PET-OMat-S+D3(BJ) (machine-learned potential) predicts that Ti2Zr2S7Se [P3m1] has a Hill shear modulus of 29.02 GPa, a Hill Young's modulus EH of 70.86 GPa, a C11 of 125.9 GPa, a C12 of 28.88 GPa, a C13 of 12.21 GPa and a C33 of 56.31 GPa.
rev-vdW-DF2 predicts that Cs2O [R-3m] has an average electron effective mass of 0.34 m_0.